Calculated properties

Within r²SCAN+rVV10, a surface Ru atom (bonded to 6 Al and 4 Ru, and to 3 C of the adsorbate; 0.3 Å above the adsorbate-free surface's top heavy atom) beside reacted thiophene (rearranged) on bare RuAl(110) (coverage 1.00 per nm²) (remark: other products may be lower) is found to have a shortest Ru–Al bond length of 2.52 angstrom, a longest Ru–Al bond length of 2.81 angstrom, a Ru-Ru bond length (min) of 2.93 angstrom, a longest Ru–Ru bond length of 3.22 angstrom, a length of the shortest ruthenium–carbon bond to the adsorbate of 2.14 angstrom and a largest Ru(surface)–C(adsorbate) bond distance of 2.42 angstrom.